Computed values

* Y4HfRh5 in No. 123: MACE-MPA-0 (machine-learned potential) bulk modulus B 114 GPa
* CdSnTe2 in P4/mmm: PBEsol bulk modulus B 52 GPa
* MgYGe in No. 139: AM05 bulk modulus B 70 GPa
* ZrPtPd4 in F-43m: PBEsol bulk modulus B 205 GPa
* Sr2Ag2Ge in No. 15: PET-OMat-S (machine-learned potential) bulk modulus B 40 GPa
* W2Sn2Te5S3 in P1: rVV10 bulk modulus B 27 GPa
* BaPbRhGe2 in No. 42: PBEsol bulk modulus B 79 GPa
* BiSbIn6S12 in Pm: PET-OMAD-S (machine-learned potential) bulk modulus B 31 GPa
* Fe6CoPd5 in Immm: PBEsol bulk modulus B 198 GPa
* Ba3Zn2Pb4 in C2/m: PET-OMAD-S (machine-learned potential) bulk modulus B 28 GPa
* Sc2PdPt3Zn3 in Cm: PET-OMat-S (machine-learned potential) bulk modulus B 133 GPa
* Mn5Fe2Ni3 in Cmmm: r2SCAN (remark: doubtful: this method may have relaxed the cell to another structure than the given one) bulk modulus B 139 GPa
* CdZnS2 in No. 122: PET-OMAD-S (machine-learned potential) bulk modulus B 68 GPa
* Cd5S3Te2 in No. 160: PBEsol bulk modulus B 50 GPa
* CoPt4Pd in No. 123: EAM (force field) bulk modulus B 261 GPa
* In2Si2O7 in No. 227: r2SCAN bulk modulus B 262 GPa